First-principles data

NS [P21/c], at 1.5 GPa by HSE06+BSE (remark: doubtful: a label or description may not fit the structure that was computed) => ground-state direct-exciton binding energy 1.112 eV
monoclinic La4S2TeSeH4 [C2/m], +1.5% (010) biaxial strain by r2SCAN meta-GGA => ε(0) 16
monoclinic CdHg3SSe2Te [Cm] by DFT (PBEsol) => formation enthalpy -0.3 eV per atom
Ca2CoPt3 [R-3m] by HSE06 hybrid DFT (remark: not the ground state) => softest optical mode frequency at q = 0 (negative if unstable) 65.06 cm-1
tetragonal Ti-Ni-Ga compound Ti3Ni2Ga [P4/mmm] by DFT (PBEsol) => incompressibility 149 GPa
tetragonal LiAgGa2Te4 (lithium silver gallium telluride) [I-4], under uniaxial strain of +3.6% in the [110] direction, other dimensions fixed by r2SCAN meta-GGA => energy difference ΔE with respect to the unstrained lattice 6.935 meV per atom, σ_uniaxial (tensile > 0) 1.971 GPa
orthorhombic BaAu2SnS4 (barium gold tin sulfide) [I222] by rSCAN => CBM effective mass 0.40 mₑ
TaZrN [P4/nmm], on the lattice of TaMoN by DFT (PBEsol) => density of states within about 0.2 eV of the Fermi energy 0.661 states/eV per atom
trigonal TlNaCu2Se2 (thallium sodium copper selenide) [P-3m1] by LAK => computed band gap 0.4 eV
tetragonal Pd-Ag compound Pd5Ag [P4/mmm] by r2SCAN meta-GGA => a 2.775 angstrom, cell parameter along the c axis 11.91 angstrom, volumetric mass density 11.59 g/cc, ⟨dNN⟩ 2.764 angstrom
LaAgGa2Al [I-4m2] by r2SCAN meta-GGA => softest optical mode frequency at q = 0 (negative if unstable) 65.74 cm-1
SC16 GaAs [Pa-3], +2.25% biaxial strain in the (111) plane by PBEsol+D3(BJ) => energy difference ΔE with respect to the unstrained lattice 9.231 meV per atom, mean biaxial stress (tension positive) 3.176 GPa